formula	symmetry	case	theory	remark	result
V2Ni3(0 0 1)	No. 63	6.1 Å thick film	HSE06	doubtful	work function φ 4.15 eV
LaAu3In4	No. 123	neutral In vacancy, 32-atom simulation cell, with respect to the elemental phases	r2SCAN+D3(BJ)-ATM	doubtful: it includes the strain energy of another functional's geometry	E_form 1.49 eV
BaLa2SnO6	No. 14	-	HSE06	-	unit-cell edge length a 5.837 Å; lattice parameter b 6.331 Å; unit-cell parameter c 10.51 Å; crystal density 6.434 g cm⁻³; mean NN distance 2.181 Å; angle β between the conventional lattice vectors a and c 123.2 °
CdZn5O6	No. 21	O-site N (next to 1 Cd and 3 Zn), 1 out of 12	PBEsol	-	net spin magnetization integrated over the cell 0.978 Bohr magnetons
Fe3Co2	No. 139	-	HSE06	-	DOS near E_F (about ±0.2 eV) 0.182 states/eV per atom; spin polarisation near the Fermi level 17.23 %; largest local spin magnetic moment μ_spin 3.247 Bohr magnetons
15R-ZnS	-	S-site Te (site 1 of 5), 1 out of 15	rev-vdW-DF2	doubtful: it includes the strain energy of another functional's geometry	substitutional energy 1.39 eV
NbRhNi(1 0 0)	No. 38	13.5 Å thick film	r2SCAN	-	surface formation energy 2.47 J/m2
PtSbTe	No. 198	-	PBEsol	-	DOS near E_F (about ±0.4 eV) 0.464 states/eV per atom
Cu2HfSe3	No. 11	neutral Cu-on-Hf antisite defect, simulation box of 24 atoms	vdW-DF-C09	doubtful	net spin magnetization integrated over the cell 0.179 Bohr magnetons; largest local spin magnetic moment μ_spin 0.016 Bohr magnetons
La2AsSe	No. 141	neutral La vacancy, 32-atom simulation cell, with respect to the elemental phases	HSE06	doubtful: it includes the strain energy of another functional's geometry	E_form 3.47 eV
V2GaC	P63/mmc	Mg substituting for V, 1 in 16	BEEF-vdW	doubtful: it includes the strain energy of another functional's geometry	substitutional energy 1.76 eV
TiAl8(1 0 0)	No. 139	8.6 Å thick film	PBEsol	doubtful	DOS near E_F (about ±0.2 eV) 0.659 states/eV per atom
FePt2Ni2	No. 160	-	PBEsol	-	DOS near E_F (about ±0.2 eV) 1.193 states/eV per atom; spin polarisation near the Fermi level -62.37 %; Hill-averaged shear modulus G_H 104.3 GPa; polycrystalline Young's modulus (Hill) 273.6 GPa; elastic constant C11 423.0 GPa; elastic constant C12 169.6 GPa
WMo3Se4Te4	-	free-standing 2D crystal	LDA	-	calculated largest eigenvalue gap in the neighborhood of the Fermi level 1.337 eV; calculated gap between the highest occupied and lowest unoccupied levels 1.337 eV
Cd2Zn2SeTe3	Pm	neutral O interstitial, 32-atom cell, from the pure elements	BEEF-vdW	doubtful: it includes the strain energy of another functional's geometry	E_form -0.24 eV
orthorhombic Ti3Sn(1 1 0)	-	15.0 Å thick film	PET-OMAD-S (machine-learned potential)	-	surface formation energy 1.57 J/m2